[HSE] monoclinic HfO2 (space group P21/c), In on Hf's site next to S on O's site, in its lowest form at each charge (remark: not checked against measurements): formation energy relative to the unstrained crystal at -1.5% hydrostatic volume strain, charge +1, Fermi energy at the valence band edge = 179 meV, formation energy relative to the unstrained crystal at +1.5% hydrostatic volume strain, charge +1, Fermi energy at the valence band edge = -192 meV, change in defect formation energy at -2% biaxial strain in the (001) plane for charge state +1, with the Fermi level at the VBM = 418 meV, change in defect formation energy at +2% biaxial strain in the (001) plane for charge state +1, with the Fermi level at the VBM = -450 meV, ΔE_f (q = +1, E_F = E_VBM) at -1% strain under uniaxial stress along [100] = 51 meV, ΔE_f (q = +1, E_F = E_VBM) at +1% strain under uniaxial stress along [100] = -54 meV
[HSE] 4H-SiC, missing silicon atom next to chlorine on the carbon site (V_Si–Cl_C), most stable geometry for each charge state (remark: not checked against measurements): formation energy relative to the unstrained crystal at -1.5% hydrostatic volume strain, charge -1, Fermi energy at the valence band edge = 163 meV, formation energy relative to the unstrained crystal at +1.5% hydrostatic volume strain, charge -1, Fermi energy at the valence band edge = -176 meV, change in defect formation energy at -2% biaxial strain in the (001) plane for charge state -1, with the Fermi level at the VBM = 216 meV, change in defect formation energy at +2% biaxial strain in the (001) plane for charge state -1, with the Fermi level at the VBM = -534 meV, change in defect formation energy at -1% strain under uniaxial stress along [100] for charge state -1, most favorable orientation, Fermi level at the VBM = -27 meV, change in defect formation energy at +1% strain under uniaxial stress along [100] for charge state -1, most favorable orientation, Fermi level at the VBM = -167 meV
[HSE] hexagonal La2O3 (space group P-3m1), hafnium on the lanthanum site next to aluminum on the lanthanum site (Hf_La–Al_La), most stable geometry for each charge state (remark: not checked against measurements): formation energy relative to the unstrained crystal at -1.5% hydrostatic volume strain, charge +1, Fermi energy at the valence band edge = -106 meV, formation energy relative to the unstrained crystal at +1.5% hydrostatic volume strain, charge +1, Fermi energy at the valence band edge = 75 meV, change in defect formation energy at -2% biaxial strain in the (001) plane for charge state +1, with the Fermi level at the VBM = -822 meV, change in defect formation energy at +2% biaxial strain in the (001) plane for charge state +1, with the Fermi level at the VBM = 648 meV, change in defect formation energy at -1% strain under uniaxial stress along [100] for charge state +1, most favorable orientation, Fermi level at the VBM = -43 meV, change in defect formation energy at +1% strain under uniaxial stress along [100] for charge state +1, most favorable orientation, Fermi level at the VBM = 57 meV